Simulation summary

| crystal | symmetry | functional | remark | net magnetic moment [μB per atom] |
|---|---|---|---|---|
| lead scandium tantalate (Pb₂ScTaO₆) | #146 | HSE06 | - | 0.00 |
| cadmium metasilicate (CdSiO₃) | #148 | r2SCAN | - | 0.00 |
| ScCoNiSi₂ | #129 | r2SCAN | - | 0.00 |
| NaGaSiTe₄ | #82 | r2SCAN+rVV10 | - | 0.00 |
| TiP | P63/mmc | PBEsol | - | 0.00 |
| Nd₆Cu₁₆Al₇ | #225 | r2SCAN | 4f moments left out | 0.00 |
| barium monogermanide (BaGe) | #63 | r2SCAN+rVV10 | - | 0.00 |
| Ca₂H₂Te | #164 | r2SCAN | - | 0.00 |
| PuPd2 | I4/mmm | PBEsol | - | 0.00 |
| Mg3Ti2O5 | P-3m1 | r2SCAN | - | 0.00 |
| ZnGa₂HfN₄ | #156 | HSE06 | - | 0.00 |
| CsRu₂S₂ | #139 | PBE | - | 0.00 |